Computed values

- BiInSb2Te6, 2D sheet: HLE17 (remark: doubtful) IP 6.36 eV
- pyrite-type SiN2(001) surface, film thickness 11.1 Å: HSE06 electron affinity χ 1.85 eV
- rhombohedral ordered Mg0.5Hg0.25Zn0.25S (R3m, No. 160): PET-OMat-S (machine-learned potential) E_f -0.93 eV/atom
- orthorhombic Ti6MoCo5 (Cmmm, No. 65): r²SCAN E_f -0.28 eV/atom
- rhombohedral Cd2HgO3(10-10) surface (R-3m, No. 166), film thickness 5.9 Å: r²SCAN surface energy σ 0.77 J/m2
- Rh5Zn (P4/mmm), (101) surface, 13.1 Å film: PBEsol surface energy σ 2.56 J/m2
- tetragonal Sc8Ta(001) surface (I4/mmm, No. 139), film thickness 9.0 Å: r²SCAN+SOC density of states N(E) averaged over approximately E_F ± 0.2 eV 1.487 states/eV per atom
- tetragonal Rb2NiCl5 (I4mm, No. 107): PET-OMat-S (machine-learned potential) Voigt–Reuss–Hill shear modulus 5.80 GPa, modulus of elasticity (Hill average) 14.81 GPa, C11 18.05 GPa, C12 7.13 GPa, C13 8.37 GPa, C33 15.61 GPa
- tetragonal Pd5Zn2Al (I4/mmm, No. 139): PET-OMat-S (machine-learned potential) K_0 150 GPa
- orthorhombic Ba2CuGa7 (Cmm2, No. 35), substitutional indium on the gallium site (site 2 of 5), site fraction 1/21: AM05 (remark: doubtful: it includes the strain energy of another functional's geometry) substitution energy 0.32 eV
- tetragonal Mg5Pd4Sn (P4/mmm, No. 123): r²SCAN+D3(BJ)-ATM density of states N(E) averaged over approximately E_F ± 0.2 eV 0.310 states/eV per atom
- tetragonal ordered BeSn0.5Si0.5As2 (I-4, No. 82): r²SCAN harmonic average of the effective mass of holes over crystal directions 0.203 mₑ, Voigt–Reuss–Hill shear modulus 53.20 GPa, modulus of elasticity (Hill average) 129.2 GPa, C11 128.0 GPa, C12 49.92 GPa, C13 48.61 GPa
- tetragonal Ti5Zn4Al (P4/mmm, No. 123): r²SCAN lattice parameter a 2.815 Å, c-axis lattice parameter 19.59 Å, volumetric mass density 5.648 g/cm3, ⟨d_NN⟩ 2.778 Å, minimum interatomic distance 2.774 Å
- cubic ordered CdS0.25Te0.75 (P-43m, No. 215): Stillinger-Weber (force field) cell volume per atom 31.5 Å³/atom
- orthorhombic BaCu2Si(100) surface (Pmmn, No. 59), film thickness 4.2 Å: GAM density of states N(E) averaged over approximately E_F ± 0.2 eV 0.626 states/eV per atom
- monoclinic BaAgCuSeS (C2/m, No. 12): PBEsol harmonic average of the effective mass of holes over crystal directions 0.543 mₑ, maximum zone-centre phonon frequency ω_max of the modelled cell 374.9 1/cm